{"formula": "In2BaB2O7", "sg": "Cmcm", "xc": "DFT (LDA)", "remark": "doubtful: it includes the strain energy of another functional's geometry", "energy of formation [eV per atom]": -2.43}
{"formula": "AlGaRh2Ta2", "sg": "P-6m2", "xc": "DFT (r2SCAN)", "energy of formation [eV per atom]": -0.59}
{"formula": "CSe2", "sg": "P42/mnm", "case": "started as P42/mnm", "xc": "optB88-vdW", "energy of formation [eV per atom]": 0.74}
{"formula": "GaInAl4N2", "sg": "P-6m2", "xc": "DFT (PBEsol)", "energy of formation [eV per atom]": -0.40}
{"formula": "CdZnCs2As2", "sg": "P-4m2", "xc": "SCAN", "energy of formation [eV per atom]": -0.47}
{"formula": "C10H4I2N4S4", "sg": "P21/c", "xc": "DFT (LDA)", "remark": "doubtful: it includes the strain energy of another functional's geometry", "energy of formation [eV per atom]": 0.13}
{"formula": "FeMn2As", "sg": "F-43m", "xc": "PET-OMat-S (machine-learned potential)", "energy of formation [eV per atom]": -0.09}
{"formula": "Al4Ag2PtIr", "sg": "P4mm", "xc": "vdW-DF-cx", "remark": "doubtful: it includes the strain energy of another functional's geometry", "energy of formation [eV per atom]": -0.45}
{"formula": "Ca2Sb3AsP2", "sg": "P1", "xc": "PET-OMat-S (machine-learned potential)", "energy of formation [eV per atom]": -0.39}
{"formula": "Ca3As2", "sg": "P63/mmc", "xc": "hybrid DFT (HSE06)", "energy of formation [eV per atom]": -1.18}
{"formula": "Pd2ZrBaSb2", "sg": "P-3m1", "xc": "DFT (r2SCAN)", "energy of formation [eV per atom]": -0.98}
{"formula": "NiPtTi2Si2", "sg": "R3m", "xc": "mBEEF", "energy of formation [eV per atom]": -0.89}
{"formula": "MgNb4C2As", "sg": "P-6m2", "xc": "DFT (PBEsol)", "energy of formation [eV per atom]": -0.55}
{"formula": "VZrGe", "sg": "I4/mmm", "xc": "MACE-MPA-0 (machine-learned potential)", "energy of formation [eV per atom]": -0.66}
{"formula": "Al4CoLu", "sg": "Cmcm", "xc": "DFT (PBEsol)", "energy of formation [eV per atom]": -0.49}
{"formula": "LaCu2BiO2Te2", "sg": "Cmm2", "xc": "PBEsol+D3(BJ)", "remark": "doubtful: it includes the strain energy of another functional's geometry", "energy of formation [eV per atom]": -1.25}
{"formula": "CuAlSTe", "sg": "I212121", "xc": "DFT (PBEsol)", "energy of formation [eV per atom]": -0.50}
{"formula": "K2BiRuO6", "sg": "Fm-3m", "xc": "DFT (LDA)", "remark": "doubtful: it includes the strain energy of another functional's geometry", "energy of formation [eV per atom]": -1.49}
{"formula": "NiOsSc2", "sg": "P4/mmm", "xc": "DFT (LDA)", "energy of formation [eV per atom]": -0.53}
{"formula": "Cu2CdI4", "sg": "I-42m", "xc": "DFT (r2SCAN)", "energy of formation [eV per atom]": -0.56}
{"formula": "Ga2Ag6Ca", "sg": "P4/mmm", "xc": "MACE-MPA-0 (machine-learned potential)", "remark": "doubtful: it relaxed to a cell whose proportions differ from the given one's by over 8%", "energy of formation [eV per atom]": -0.17}
{"formula": "1T-NbTe2", "xc": "OFR2", "remark": "doubtful: it includes the strain energy of another functional's geometry", "energy of formation [eV per atom]": -0.48}
{"formula": "BAl6P2As5", "sg": "Imm2", "xc": "SG4", "remark": "doubtful: it includes the strain energy of another functional's geometry", "energy of formation [eV per atom]": -0.24}
{"formula": "CdSn3Te4", "sg": "R-3m", "xc": "DFT (PBEsol)", "energy of formation [eV per atom]": -0.28}